Ba2MgH6 (Fm-3m), Ag substituting for Mg, 1 in 8
functional: PBEsol
remark: doubtful: the moment doesn't fit the electron count, so bands are partly filled on this k-mesh
net spin moment of the cell: 0.866 μB
largest spin moment on one atom: 0.200 μB

YPtSn (P-62m)
functional: r²SCAN+SOC
remark: doubtful: it includes the strain energy of another functional's geometry
energy of formation: -1.18 eV per atom

NbWPd2Si2(010) surface (P21/m), thickness t = 5.5 Å
functional: SevenNet-0 (machine-learned potential)
surface energy: 1.64 J/m²

Rh5Ni (P4/mmm)
functional: SevenNet-l3i5 (machine-learned potential)
shear modulus (Hill average): 93.22 GPa
Young's modulus (Hill average): 248.3 GPa
elastic constant C11: 409.5 GPa
elastic constant C12: 129.6 GPa
elastic constant C13: 210.5 GPa
elastic constant C33: 297.5 GPa

V3Cr3Ge2 (R32), (10-10) surface, 9.4 Å film
functional: LDA
theoretical band gap: 0.00 eV

Sr3ZrFe2O9 (P-3m1), neutral strontium-site vacancy (V(Sr)) (site 1 of 2), 45 atoms/cell
functional: PBEsol+DMFT
largest lasting moment of a d shell in the paramagnet: 3.537 μB
largest instantaneous moment of a d shell: 3.727 μB

MnFeAl2 (Fm-3m)
functional: HISS
density of states within about 0.4 eV of the Fermi level: 0.237 states/eV per atom
spin polarisation near the Fermi level: -37.51 %
largest spin moment on one atom: 3.873 μB

CoIn6Bi2 (P-62m)
functional: HSE06
density of states within about 0.2 eV of the Fermi level: 0.479 states/eV per atom

Mg3Zn3S5Se (Cm), (010) surface, 11.8 Å film
functional: LDA
ionization potential: 6.12 eV

Ta2Nb2Se3S3 (Pm)
functional: BEEF-vdW
density of states within about 0.4 eV of the Fermi level: 0.457 states/eV per atom
energy of mixing from Nb4Se3S3 and Ta4Se3S3 in the Pm structure: -5.517 meV/atom

LiZrPtGa(110) surface (F-43m), thickness t = 6.7 Å
functional: HSE06
theoretical band gap: 0.00 eV

L21 ZrFe2Si, bismuth atom occupying a silicon lattice site (Bi(Si)), sublattice concentration 1/8
functional: r2SCAN
remark: doubtful
net spin moment of the cell: 1 μB
largest spin moment on one atom: 0.325 μB

Li2TiTeO6 (R3), tantalum atom occupying a titanium lattice site (Ta(Ti)), sublattice concentration 1/4
functional: r2SCAN
lattice constant a: 5.077 Å
lattice constant c: 13.49 Å
mean distance from the doped site to its 6 nearest neighbours: 1.978 Å
change in volume per atom: 1.974 %

Ti4InAg5Al6 (Fmmm)
functional: PBEsol
energy of formation: -0.24 eV per atom

AgTeF6 (P-31c), bismuth atom occupying a tellurium lattice site (Bi(Te)), sublattice concentration 1/4
functional: PBEsol
density of states within about 0.4 eV of the Fermi level: 0.186 states/eV per atom

GaAl2P2Sb (I-4m2)
functional: r2SCAN
volume: 23.2 Å³ per atom